| Crystal | Symmetry | System | experimental value | Functional | Remark | Calculated energy gap [eV] |
|---|---|---|---|---|---|---|
| Si2SnTi5 | I4/mcm | - | - | r2SCAN | - | 0.00 |
| CdPbSnTe3 | P3m1 | +3.6% biaxial strain in the (0001) plane, other dimensions held | - | HSEsol | - | 0.68 |
| LuSnO | P4/nmm | - | - | r2SCAN | - | 0.00 |
| CdSeSnTe | - | free-standing 2D crystal, +2% biaxial strain in its plane | - | r2SCAN | - | 0.66 |
| In7AlAs2Sb6 | Pm | - | - | r2SCAN+D4 | - | 0.00 |
| Cu6TaTi2 | P6/mmm | at 4.5 GPa | - | TM | - | 0.00 |
| Mo2ZnC | R-3m | on the lattice of Cr2ZnC | - | vdW-DF | - | 0.00 |
| Ta3Ir2PdGaAl2 | Amm2 | - | - | PBEsol | - | 0.00 |
| MoCo5Pt6 | Immm | at 6 GPa | - | r2SCAN | doubtful | 0.00 |
| Ag5Cl4F | I4/mmm | on the lattice of Ag5FBr4 | - | r2SCAN | - | 0.90 |
| ordered SnS0.75Te0.25 | Cmmm | at 4 GPa | - | PBEsol | - | 0.00 |
| Cr3Ir | Pm-3n | - | band gap = 0 eV (a metal, no gap) | PBEsol+DMFT | - | 0.00 |
| ordered LiIn0.5Ga0.5SeTe | C2 | - | - | HSE06 | - | 2.59 |
| Se4Te2TiW2 | P3m1 | - | - | HSE06 | - | 0.00 |
| pyrochlore sodium tantalate | - | - | NaTaO3 (perovskite): band gap = 4.0 eV (undoped photocatalyst) | HSE06@PBE | - | 4.26 |
| ordered Mg0.25Cd0.25Hg0.5Se | R3m | R3m order with 10% unlike pairs | - | HSE06 | - | 0.61 |